Simulation summary

ScZr4Ru5 (P4/mmm, #123) by PBEsol → stiffness matrix element C33 347.4 GPa, stiffness matrix element C44 66.07 GPa, Voigt-Reuss-Hill Poisson ratio ν_VRH 0.305, polycrystalline longitudinal sound velocity 5.758 km/s, transverse elastic wave velocity in the polycrystal 3.052 km/s, Debye temperature (elastic) 397.2 K
TiCoSi (P4/nmm, #129), neutral Co on the Si site (CoSi), 24-atom supercell, elemental reference states by HSE06 (remark: doubtful: it includes the strain energy of another functional's geometry) → E_form 3.5 eV
Rb2NbF6 (P-3m1, #164), substitutional Cl impurity at the F site (ClF), 1 of 18 replaced by SevenNet-0 (machine-learned potential) → energy of substitution 2.0 eV
MgCd4S5 (R3m, #160), (11-20) surface plane, t_film = 4.1 Å by MACE-MPA-0 (machine-learned potential) → surface energy per unit area 0.3 J/m^2
CrRu5 (Cm, #8) by r²SCAN (remark: without LO-TO splitting) → highest Γ-point phonon frequency 284 cm^-1
BaGa2Ge2 (P-3m1, #164), (10-11) surface plane, t_film = 10.0 Å by EV93 (remark: doubtful) → work function Φ 2.8 eV
NiCu2Si (I-4m2, #119), neutral Cu on the Ni site (CuNi), 32 atoms per supercell by HSE06 → N(E) within ~0.4 eV of E_F 0.283 states/eV per atom
rock-salt CaO (Fm-3m, #225), substitutional Re impurity at the Ca site (ReCa), 1 of 16 replaced by PBEsol → total magnetic moment per cell 1 μ_B